Simulation summary

Crystal, Space group, Case, Theory, Remark, Result
La₂Si₂O₇ with an amorphous structure, -, "one He atom, guest in the most stable position of one cell, its centre 2.72 Å from the nearest atom of the empty glass, nearest guest–host pair He–O at 2.74 Å", PBE0-D3(BJ) on r2SCAN+rVV10 geometries, not checked against measurements; a learned potential made the glass, "solution energy (from the free gas, negative if bound) -0.02 eV"
clean (111) surface of platinum, -, "C atom (in CH3; bonded to 3 H, and to Pt of the surface) of the adsorbed product of the step GaMe3 → GaMe2* + Me*, coverage 0.94 × 10¹⁴ cm⁻²", RPBE ΔSCF on r2SCAN+rVV10 geometries, not checked against measurements; the program warned about the relaxation's electronic state; the product may have lower forms, "core-level C 1s binding-energy shift (relative to C bonded to 3 H and Ga in gaseous GaMe3, after adding the adsorbate-free surface's work function) -1.01 eV"
amorphous In-Ga-Zn-O (In:Ga:Zn = 2:1:2), -, "In atom (bonded to 6 O at 2.13 to 2.37 Å), pristine, quenched model 7", r²SCAN, "such values missed their lab check, which had only other elements; a learned potential made the glass", quadrupole coupling C_Q of ¹¹⁵In 147 MHz; field-gradient asymmetry η 0.82
elementary step AlH(CH₃)₂* ⟶ AlH(CH₃)* + CH₃* on Al₃Ta(110) (Al termination) precovered with 8.6 CH₃/nm², -, in-plane cell area 1.4 nm², RPBE//rev-vdW-DF2, "the layer has a lower arrangement that the search missed; the surface itself rearranges; the layer rearranges into a higher form than its reference, and a lower one may exist; any barrier to entering the layer is left out; only an estimate, as no saddle converged; a reactant or product has no intact minimum", energy of the transition state relative to the gas-phase reactant 1.74 eV
Ge at the (11-22)[1-100] symmetric tilt grain boundary in hcp Ru, -, one solute atom per 0.95 nm², RPBE, only its sign in r2SCAN was checked against measurements, Rice-Wang change in the work of separation per solute atom (negative if embrittling) (solute at its most stable site on either fracture surface) -1.71 eV
triclinic ordered GeSe₀.₂₅S₀.₇₅, P-1, "Ge-site Ta, atomically ordered alloy, substitution at the 2i Wyckoff site, 3 neighbouring S atoms, average site–S distance 2.44 Å", r2SCAN+rVV10 with HSE06 band edges, such peaks were too low in GaN, emission peak if radiative (electron capture at charge +1) 0.72 eV
MgO, Fm-3m, "B on Mg's site next to F on O's site, charge -1, spin 1/2, about Cs symmetry", HSE06, -, net spin on all the B atoms 0.64 electrons; net spin on all the F atoms 0.01 electrons; net spin on all the Mg atoms 0.12 electrons; net spin on all the O atoms 0.23 electrons
hafnon (hafnium orthosilicate), -, "Hf-site Y paired with Si-site B, charge -1, spin 1/2, about Cs symmetry, nucleus: O with 1 Si at 1.63 Å and 2 Hf at 2.12 to 2.24 Å, 4.56 Å from the atom with the most spin, mean of 2 alike", r2SCAN on HSE06 geometries, -, net spin on the atom (in its Voronoi cell) 0.017 electrons
amorphous In-Ga-Zn-O (In:Ga:Zn = 1:2:1), -, "In atom (bonded to 6 O at 2.12 to 2.23 Å), pristine, quenched model 5", r²SCAN, "such values missed their lab check, which had only other elements; a learned potential made the glass", quadrupole coupling C_Q of ¹¹⁵In 177 MHz; field-gradient asymmetry η 0.32
amorphous In-Ga-Zn oxide (In:Ga:Zn = 2:1:1), -, "O atom (bonded to 3 In; 3.59 Å from the defect) at two interstitial H from a split H2 (charge 0; as one H on metal and a hydroxyl; the metals nearest to either H are In at 1.7 Å, Zn at 2.5 Å, Ga at 2.6 Å, In at 2.6 Å and Ga at 3.0 Å)", r²SCAN, such values missed their lab check; a learned potential made the glass; the structure isn't a minimum in HSE06, quadrupole coupling C_Q of ¹⁷O 4.68 MHz; field-gradient asymmetry η 0.19
tetragonal AlN₂Ti, I4₁/amd, "Brᵢ diffusion, host N pushed off its site and replaced by Br in the relaxed initial state", r2SCAN+rVV10 on rescaled r2SCAN geometries, "not checked against measurements; the small cell strains the interstitial, raising its energy; the small cell strains the saddle, raising its energy; a lower path may have been missed", migration barrier for diffusion in three dimensions (without zero-point energy) 4.71 eV; migration barrier for diffusion in three dimensions (with zero-point energy from r2SCAN) 4.70 eV
gas-phase reaction HfI₄ + H₂O₂ → Hf(OOH)I₃ + HI, -, -, transition-state theory with Eckart tunneling on PW6B95-D3(BJ)//ωB97X-D3(BJ), the same calculation in ωB97M-V missed its lab check on rates, "log10 of the rate constant in cm³ molecule⁻¹ s⁻¹ (100 °C, high-pressure limit) -14.9; log10 of the rate constant in cm³ molecule⁻¹ s⁻¹ (200 °C, high-pressure limit) -14.7; log10 of the rate constant in cm³ molecule⁻¹ s⁻¹ (300 °C, high-pressure limit) -14.5; log10 of the rate constant in cm³ molecule⁻¹ s⁻¹ (400 °C, high-pressure limit) -14.3"
zinc-blende GaAs, F-43m, "Se on As's site next to a vacancy of As, net spin 0 μB at charge 0 and 1 μB at charge -1", DD-r2SCAN, "one charge is never the lowest (negative U); the same atoms are lower as another defect; it has rearranged away from the named sites; one vibration describes it poorly; such barriers missed their lab check, and real ones can be far lower", classical capture barrier from the configuration-coordinate curves (electron capture at charge 0) 0.09 eV
SiH2I2 adsorbed on Si-terminated tetragonal MoSi2(112) precovered with 3.6 (Cp) per nm², -, in-plane cell area 1.65 nm², r2SCAN+rVV10//rev-vdW-DF2, the same calculation in rev-vdW-DF2 missed its lab check on clean surfaces; the search may have missed a lower arrangement of the layer; the clean surface's cell may differ in width, change in adsorption energy from the clean surface (positive if weaker) 0.22 eV
diamond cubic elemental silicon, Fd-3m, "interstitial Fe atom paired with substitutional Au, charge +1, spin 1, about Cs symmetry, nucleus: Si with 4 Si at 2.34 to 2.36 Å, 5.93 Å from the atom with the most spin", PBEsol on HSE06 geometries, another electronic state than HSE06's; may be spin-contaminated; the isotropic part lacks core polarization, isotropic ²⁹Si hyperfine coupling a 4.22 MHz; axial ²⁹Si hyperfine coupling b (A∥ = a + 2b) 1.47 MHz
rutile titania, P4₂/mnm, "Ti-site Fe, spin state with total moment 5 μB for defect charge -1 and 4 μB for defect charge -2", r²SCAN, "depends on the cell's size; the host also self-traps holes; from an extrapolated curve; such barriers missed their lab check, and real ones can be far lower", Marcus capture barrier (hole capture at charge -2) 0.93 eV